| Compound | Symmetry | System | Theory | Remark | Result |
|---|---|---|---|---|---|
| Co2Zn2Si | P-3m1 | - | MACE-MPA-0 (machine-learned potential) | - | stiffness matrix element C44 65.34 GPa; ν_VRH 0.315; longitudinal sound velocity v_l (polycrystalline) 5.677 km/s; polycrystalline transverse sound velocity 2.951 km/s; θ_D^el 415.5 K |
| Cu3Ti-type Cu3Sn | - | +0.8% biaxial strain in the (001) plane | GGA-PBEsol | without LO-TO splitting | ω_max(Γ) 218 1/cm |